Calculated properties

formula, symmetry, system, theory, remark, result, experimental value
monoclinic NiVSbO6, Cc, -, SevenNet-l3i5 (machine-learned potential), not the ground state, shear modulus (Hill average) 24.34 GPa; Young's modulus (Hill average) 61.36 GPa; Poisson's ratio (Hill average) 0.261; longitudinal speed of sound in a polycrystal 4.282 km/s; transverse speed of sound in a polycrystal 2.437 km/s; elastic Debye temperature 328.9 K, -
monoclinic CdZn3O4, Pm, +1.5% biaxial strain parallel to (001), PET-MAD-S 1.6 (machine-learned potential), -, "energy relative to the unstrained cell 2.740 meV/atom; mean in-plane stress, positive in tension 2.304 GPa", -
α-GeTe, R3m, +2.4% uniaxial strain along [0001], DFT (PBE), without LO-TO splitting, highest zone-center phonon 166 cm-1, "unstrained GeTe (rhombohedral, R3m): highest zone-centre phonon = 122 cm⁻¹ (A1 mode, Raman)"
rhombohedral ScInB2O6, R-3, -, DFT (PBEsol), -, volume 10.2 Å³/atom, -
trigonal HfSiCSn, P3m1, -, PET-OMat-S (machine-learned potential), -, formation energy 0.36 eV/atom, -
bcc Fe, -, -, AM05, -, magnetic moment 2.16 μB/atom, saturation moment per atom = 2.22 μB (from saturation magnetisation)
trigonal MoSiC2, P3m1, -, PET-MAD-S 1.6 (machine-learned potential), -, elastic constant C44 37.61 GPa; Poisson's ratio (Hill average) 0.333; longitudinal speed of sound in a polycrystal 7.816 km/s; transverse speed of sound in a polycrystal 3.915 km/s; elastic Debye temperature 579.5 K, -
tetragonal Lu2AsPO8, I-4m2, -, DFT (PBEsol), doubtful, hole mass (harmonic mean over directions) 3.211 m_e, -
rhombohedral Zr4HfO10, R-3m, -, DFT (PBEsol), -, lattice constant a 3.578 Å; lattice constant c 43.82 Å; density 7.212 g/cm³; mean distance to the nearest neighbour 2.188 Å; shortest distance from Hf to its first shell of neighbours 2.178 Å; longest distance from Hf to its first shell of neighbours 2.187 Å, -
tetragonal PtPdGa2, P4/mmm, -, DFT (PBEsol), -, bulk modulus 176 GPa, -
LiSbTe2, R-3m, -, DFT (r2SCAN), -, hole mass (harmonic mean over directions) 0.549 m_e, -
BaSnHf2O6, Pmm2, "+1.6% biaxial strain in the (001) plane, other dimensions held", DFT (PBEsol), -, electron effective mass 0.95 m_e, -
2H-WTe2, -, -, GW (G0W0 from LDA), -, theoretical smallest direct gap 1.403 eV, -
orthorhombic Mo2S3Se, Pmm2, +3.6% biaxial strain parallel to (010), PBE+D3(BJ), -, longest distance from Mo to its first shell of neighbours 2.549 Å; strain normal to the (010) plane -1.260 %, -
monoclinic SnSiO4, Pc, "ε_[010] = +1%, uniaxial", DFT (r2SCAN), -, electron effective mass 0.57 m_e, -
rhombohedral VAl5, R-3c, -, DFT (PBE), -, density of states within about 0.4 eV of the Fermi level 0.388 states/eV per atom, -